[hybrid DFT (HSE06)] RbLiRhF6 (P312), (11-20) surface, 5.3 Å film: net magnetic moment = 0.11 μB per atom
[DFT-PBEsol] UVMoO6 (Cm, No. 8): net magnetic moment = 0.55 μB per atom
[HISS] TiVO4(100) surface (Pmma, No. 51), 7.6 Å slab: net magnetic moment = 0.17 μB per atom
[optB88-vdW] Rb3NiO2, (100) slab, approximately 9 Å thick, with Cs on the outermost Rb sites: net magnetic moment = 0.17 μB per atom